First-principles data

* MgCdS2 (I-42d, No. 122): revPBE mean electron effective mass 0.22 m_e
* Cs2SnBr3Cl3 (R-3m), 2 + 2 superlattice: DFT (PBEsol) mean electron effective mass 0.42 m_e
* Na2Mg2SbAs (Pccm), 2 + 2 superlattice: DFT (PBEsol) mean electron effective mass 0.12 m_e
* Cs2CdPbBr6 (P4/mmm, No. 123), superlattice with a 1 + 1 repeat: PBEsol+D3 mean electron effective mass 0.30 m_e
* BaSrF4 (P4/mmm), 1 + 1 superlattice: DFT (PBE) mean electron effective mass 0.54 m_e
* CaBrCl (P2_12_12, No. 18), superlattice with a 2 + 2 repeat: DFT-LDA mean electron effective mass 0.80 m_e
* LuYO3 (P3m1): DFT (PBEsol) mean electron effective mass 0.46 m_e
* Al2Ga2P2AsSb (P-4, No. 81), superlattice with a 2 + 2 repeat: RPBE+D3 mean electron effective mass 0.17 m_e
* wurtzite AlP: DFT (PBE) mean electron effective mass 0.33 m_e
* WMoS2Te2 (P3m1): r²SCAN+rVV10 mean electron effective mass 0.55 m_e
* CuPt-ordered GaAlAs2 (R3m, No. 160): RPBE mean electron effective mass 0.06 m_e
* 2H-WSe2: r²SCAN+D3(BJ) mean electron effective mass 0.49 m_e
* MgSiO3 (C2/m): revPBE mean electron effective mass 0.37 m_e
* ZrHfO4 (Cmmm, No. 65): DFT (PBE) (remark: doubtful) mean electron effective mass 0.89 m_e
* BaSrZnMoO6 (R-3m, No. 166), superlattice with a 2 + 2 repeat: revPBE mean electron effective mass 1.54 m_e
* BaSrO4 (Amm2, No. 38), superlattice with a 1 + 1 repeat: PBE+D3 mean electron effective mass 1.03 m_e
* HfZrCl8 (P-1, No. 2), superlattice with a 2 + 2 repeat: GLLB-SC (remark: doubtful) mean electron effective mass 3.91 m_e
* WS2 (P6_3/mmc, No. 194): DFT-LDA mean electron effective mass 0.47 m_e
* CaCl2-type CaBr2: r2SCAN meta-GGA mean electron effective mass 0.80 m_e
* NaAgIn2Se4 (I-4, No. 82), superlattice with a 1 + 1 repeat: DFT (PBEsol) mean electron effective mass 0.09 m_e
* YScAl2N4 (Cm, No. 8): DFT (PBE) mean electron effective mass 0.38 m_e
* HfSn3Se4S4 (R3m), 1 + 1 superlattice: r2SCAN meta-GGA mean electron effective mass 0.39 m_e
* PbSnF2I2 (P4mm): rev-vdW-DF2 mean electron effective mass 0.37 m_e
* Li2SrTa2O7 (I4/mmm, No. 139): DFT (PBEsol) mean electron effective mass 0.41 m_e